Relaxed structures from a DFT study of C2H5 adsorbed on Rh(111) precovered with 3.0 CH2CHCH2 per nm²

They can include metastable forms and reference structures, such as a clean host or a free molecule. Learned potentials proposed many of the starting structures, and made any amorphous part.

A slab (C11H20Rh64), relaxed in rev-vdW-DF2 with the first 32 atoms held:
95
Lattice="10.7803 0 0 -5.3901 9.336 0 0 0 22.5" pbc="T T F"
Rh 0 1.556 6
Rh 2.695 1.556 6
Rh 5.39 1.556 6
Rh 8.085 1.556 6
Rh -1.347 3.89 6
Rh 1.347 3.89 6
Rh 4.043 3.89 6
Rh 6.738 3.89 6
Rh -2.695 6.224 6
Rh 0 6.224 6
Rh 2.695 6.224 6
Rh 5.39 6.224 6
Rh -4.043 8.558 6
Rh -1.348 8.558 6
Rh 1.348 8.558 6
Rh 4.043 8.558 6
Rh 1.347 0.778 8.2
Rh 4.043 0.778 8.2
Rh 6.738 0.778 8.2
Rh 9.433 0.778 8.2
Rh 0 3.112 8.2
Rh 2.695 3.112 8.2
Rh 5.39 3.112 8.2
Rh 8.085 3.112 8.2
Rh -1.347 5.446 8.2
Rh 1.347 5.446 8.2
Rh 4.043 5.446 8.2
Rh 6.738 5.446 8.2
Rh -2.695 7.78 8.2
Rh 0 7.78 8.2
Rh 2.695 7.78 8.2
Rh 5.39 7.78 8.2
Rh 5.382 0.001 10.342
Rh 0.001 0.009 10.357
Rh 2.689 0.015 10.378
Rh 8.086 0.008 10.372
Rh 1.337 2.33 10.393
Rh 4.031 2.344 10.383
Rh 6.745 2.344 10.38
Rh 9.428 2.336 10.387
Rh -2.701 4.681 10.36
Rh 0.003 4.67 10.365
Rh 2.699 4.658 10.358
Rh 5.382 4.676 10.398
Rh -4.044 7.005 10.389
Rh -1.357 7 10.393
Rh 1.341 6.995 10.371
Rh 4.053 7.002 10.388
Rh 5.4 1.541 12.496
Rh -1.359 3.928 12.504
Rh 1.315 3.9 12.495
Rh 6.732 3.89 12.502
Rh 2.688 6.229 12.508
Rh -4.051 8.595 12.499
Rh -1.342 8.558 12.505
Rh 1.323 8.558 12.505
Rh 4.022 8.557 12.499
Rh -0.039 1.567 12.638
Rh 4.03 3.882 12.613
Rh -2.701 6.24 12.631
Rh 2.703 1.545 12.727
Rh 8.053 1.562 12.73
Rh 0.023 6.229 12.682
Rh 5.38 6.255 12.737
C 8.885 1.087 14.725
C -0.527 1.598 14.697
C 2.763 2.517 14.728
C 3.835 3.506 14.683
C 6.277 5.877 14.745
C 0.408 6.131 14.745
C -3.105 6.294 14.701
C 2.994 1.116 14.807
C 7.727 1.91 14.816
C 5.18 6.783 14.804
H 8.76 0.013 14.923
H 1.421 5.704 14.87
H 4.013 0.77 15.016
H -0.439 2.641 15.04
H 1.759 2.89 14.956
H 4.805 3.123 15.031
H 6.086 4.828 14.992
H -2.927 7.325 15.038
H 5.4 7.841 14.993
H 7.857 2.968 15.072
H 3.573 4.465 15.149
H -0.31 5.387 15.129
H 1.019 8.195 15.095
H 2.21 0.46 15.194
H 0.205 0.941 15.185
H 6.791 1.466 15.167
H -2.407 5.583 15.16
H 4.222 6.447 15.207
H -0.707 7.89 15.402
C 0.299 7.451 15.488
H 0.517 7.319 16.566

A slab (C11H20Rh64), relaxed in rev-vdW-DF2 with the first 32 atoms held:
95
Lattice="10.7803 0 0 -5.3901 9.336 0 0 0 22.5" pbc="T T F"
Rh 0 1.556 6
Rh 2.695 1.556 6
Rh 5.39 1.556 6
Rh 8.085 1.556 6
Rh -1.347 3.89 6
Rh 1.347 3.89 6
Rh 4.043 3.89 6
Rh 6.738 3.89 6
Rh -2.695 6.224 6
Rh 0 6.224 6
Rh 2.695 6.224 6
Rh 5.39 6.224 6
Rh -4.043 8.558 6
Rh -1.348 8.558 6
Rh 1.348 8.558 6
Rh 4.043 8.558 6
Rh 1.347 0.778 8.2
Rh 4.043 0.778 8.2
Rh 6.738 0.778 8.2
Rh 9.433 0.778 8.2
Rh 0 3.112 8.2
Rh 2.695 3.112 8.2
Rh 5.39 3.112 8.2
Rh 8.085 3.112 8.2
Rh -1.347 5.446 8.2
Rh 1.347 5.446 8.2
Rh 4.043 5.446 8.2
Rh 6.738 5.446 8.2
Rh -2.695 7.78 8.2
Rh 0 7.78 8.2
Rh 2.695 7.78 8.2
Rh 5.39 7.78 8.2
Rh 5.385 0 10.341
Rh 2.685 0 10.391
Rh 8.097 0.01 10.379
Rh -1.348 2.336 10.39
Rh 1.349 2.339 10.37
Rh 4.029 2.342 10.369
Rh 6.741 2.338 10.371
Rh -2.689 4.667 10.358
Rh -0.009 4.671 10.402
Rh 2.686 4.682 10.361
Rh 5.394 4.686 10.386
Rh -1.347 6.996 10.371
Rh 1.346 6.995 10.381
Rh 4.036 6.998 10.397
Rh 6.732 7.004 10.388
Rh -5.386 9.329 10.362
Rh 0.03 1.548 12.513
Rh 5.377 1.557 12.5
Rh 1.35 3.87 12.505
Rh 4.023 3.903 12.508
Rh 6.709 3.889 12.502
Rh -2.685 6.215 12.497
Rh -1.351 8.568 12.5
Rh 1.331 8.593 12.488
Rh 4.022 8.567 12.502
Rh -1.362 3.869 12.627
Rh 2.661 6.233 12.636
Rh -4.046 8.555 12.623
Rh 8.077 1.545 12.727
Rh 2.713 1.567 12.681
Rh -0.023 6.244 12.728
Rh 5.399 6.214 12.732
C 3.206 1.547 14.725
C 8.034 2.536 14.712
C -1.648 3.5 14.692
C 0.788 5.921 14.748
C 2.184 6.347 14.694
C 5.477 7.19 14.736
C -4.238 8.186 14.692
C 8.211 1.128 14.82
H 4.239 1.936 14.825
C 5.705 5.787 14.809
C -0.315 6.819 14.781
H 7.025 2.933 14.894
H 3.227 0.485 15.019
H 0.602 4.877 15.017
H 6.724 5.442 15.018
H 2.338 7.391 15.008
H 4.471 7.557 14.966
H -3.26 7.822 15.039
H -0.121 7.884 14.957
H 9.201 0.744 15.091
H -0.698 3.096 15.071
H -1.897 4.468 15.148
H -4.503 9.152 15.14
H 7.372 0.518 15.168
H 4.921 5.13 15.196
H 2.88 5.659 15.193
H -1.275 6.47 15.17
H 2.269 3.416 15.333
H 1.217 1.995 15.509
C 2.256 2.348 15.6
H 2.542 2.266 16.667

A slab (C11H20Rh64), relaxed in rev-vdW-DF2 with the first 32 atoms held:
95
Lattice="10.7803 0 0 -5.3901 9.336 0 0 0 22.5" pbc="T T F"
Rh 0 1.556 6
Rh 2.695 1.556 6
Rh 5.39 1.556 6
Rh 8.085 1.556 6
Rh -1.347 3.89 6
Rh 1.347 3.89 6
Rh 4.043 3.89 6
Rh 6.738 3.89 6
Rh -2.695 6.224 6
Rh 0 6.224 6
Rh 2.695 6.224 6
Rh 5.39 6.224 6
Rh -4.043 8.558 6
Rh -1.348 8.558 6
Rh 1.348 8.558 6
Rh 4.043 8.558 6
Rh 1.347 0.778 8.2
Rh 4.043 0.778 8.2
Rh 6.738 0.778 8.2
Rh 9.433 0.778 8.2
Rh 0 3.112 8.2
Rh 2.695 3.112 8.2
Rh 5.39 3.112 8.2
Rh 8.085 3.112 8.2
Rh -1.347 5.446 8.2
Rh 1.347 5.446 8.2
Rh 4.043 5.446 8.2
Rh 6.738 5.446 8.2
Rh -2.695 7.78 8.2
Rh 0 7.78 8.2
Rh 2.695 7.78 8.2
Rh 5.39 7.78 8.2
Rh 2.7 0.015 10.363
Rh 8.067 0.011 10.396
Rh 10.764 0 10.352
Rh 1.352 2.345 10.356
Rh 4.041 2.341 10.382
Rh 6.745 2.344 10.362
Rh 9.42 2.349 10.382
Rh -2.695 4.674 10.397
Rh -0.005 4.661 10.377
Rh 2.693 4.678 10.396
Rh 5.375 4.655 10.392
Rh -1.358 6.998 10.36
Rh 1.347 7.008 10.385
Rh 4.026 7 10.364
Rh 6.737 6.99 10.371
Rh 0.009 9.333 10.377
Rh 0.01 1.533 12.496
Rh 5.409 1.555 12.5
Rh 1.331 3.908 12.499
Rh 6.726 3.929 12.511
Rh -0.033 6.223 12.492
Rh 5.371 6.238 12.517
Rh -4.071 8.578 12.493
Rh -1.361 8.563 12.493
Rh 4.058 8.572 12.504
Rh 2.696 1.542 12.607
Rh 8.091 1.582 12.619
Rh 2.678 6.242 12.629
Rh -1.332 3.894 12.729
Rh 4.05 3.871 12.72
Rh -2.725 6.283 12.684
Rh 1.324 8.563 12.731
C 2.857 1.767 14.693
C 8.32 1.965 14.687
C 3.16 3.19 14.728
C 8.709 3.373 14.739
C 2.419 6.578 14.696
C -2.666 6.826 14.723
C 2.108 8.003 14.737
C 4.475 3.725 14.81
C -0.713 3.796 14.785
H -2.345 7.884 14.782
C 0.785 8.521 14.805
H 2.326 3.869 14.936
H 3.666 1.112 15.044
H 9.108 1.282 15.036
H 0.051 3.033 14.97
H 5.299 3.032 15.023
H 7.932 4.098 15.002
H 1.597 5.932 15.039
H -0.034 7.824 15.012
H 2.94 8.675 14.971
H 1.882 1.487 15.115
H -1.847 6.218 15.14
H 6.003 7.234 15.107
H 6.014 0.193 15.197
H 7.351 1.755 15.156
H 4.613 4.724 15.225
H -0.469 4.784 15.183
H 3.377 6.323 15.167
H 6.515 5.588 15.549
C 6.835 6.639 15.524
H -3.799 6.963 16.573

A slab (C9H15Rh64), relaxed in rev-vdW-DF2 with the first 32 atoms held:
88
Lattice="10.7803 0 0 -5.3901 9.336 0 0 0 22.5" pbc="T T F"
Rh 0 1.556 6
Rh 2.695 1.556 6
Rh 5.39 1.556 6
Rh 8.085 1.556 6
Rh -1.347 3.89 6
Rh 1.347 3.89 6
Rh 4.043 3.89 6
Rh 6.738 3.89 6
Rh -2.695 6.224 6
Rh 0 6.224 6
Rh 2.695 6.224 6
Rh 5.39 6.224 6
Rh -4.043 8.558 6
Rh -1.348 8.558 6
Rh 1.348 8.558 6
Rh 4.043 8.558 6
Rh 1.347 0.778 8.2
Rh 4.043 0.778 8.2
Rh 6.738 0.778 8.2
Rh 9.433 0.778 8.2
Rh 0 3.112 8.2
Rh 2.695 3.112 8.2
Rh 5.39 3.112 8.2
Rh 8.085 3.112 8.2
Rh -1.347 5.446 8.2
Rh 1.347 5.446 8.2
Rh 4.043 5.446 8.2
Rh 6.738 5.446 8.2
Rh -2.695 7.78 8.2
Rh 0 7.78 8.2
Rh 2.695 7.78 8.2
Rh 5.39 7.78 8.2
Rh 5.38 0.005 10.345
Rh -0.004 0.008 10.359
Rh 2.684 0.02 10.376
Rh 8.087 0.011 10.37
Rh 1.34 2.326 10.398
Rh 4.029 2.345 10.386
Rh 6.743 2.345 10.381
Rh 9.424 2.331 10.387
Rh 0.001 4.658 10.356
Rh 2.701 4.658 10.367
Rh 5.379 4.673 10.399
Rh 8.072 4.678 10.36
Rh -1.371 7.005 10.373
Rh 1.352 7.002 10.358
Rh 4.058 7 10.392
Rh 6.728 7.006 10.386
Rh 5.398 1.536 12.498
Rh -1.356 3.929 12.506
Rh 1.307 3.915 12.51
Rh 6.728 3.889 12.503
Rh -0.005 6.231 12.521
Rh 2.665 6.23 12.523
Rh 1.319 8.545 12.508
Rh -4.052 8.593 12.498
Rh -1.343 8.552 12.506
Rh 4.014 8.554 12.503
Rh -0.04 1.568 12.634
Rh 4.025 3.884 12.62
Rh -2.694 6.243 12.627
Rh 2.701 1.546 12.724
Rh 8.048 1.561 12.72
Rh 5.381 6.254 12.736
C 8.888 1.067 14.714
C -0.526 1.582 14.694
C 2.779 2.491 14.734
C 3.851 3.481 14.688
C 6.34 5.86 14.744
C -3.044 6.279 14.704
C 2.998 1.088 14.8
C 7.728 1.887 14.809
C 5.239 6.759 14.81
H 3.372 9.328 14.903
H 4.012 0.723 15.001
H -0.441 2.624 15.04
H 1.778 2.869 14.966
H 4.824 3.098 15.027
H 6.15 4.807 14.976
H -2.857 7.307 15.046
H 5.455 7.817 15.002
H 7.857 2.943 15.075
H -2.333 5.564 15.138
H 2.208 0.439 15.183
H 0.207 0.922 15.176
H 6.794 1.436 15.156
H 3.588 4.439 15.155
H 4.285 6.417 15.219
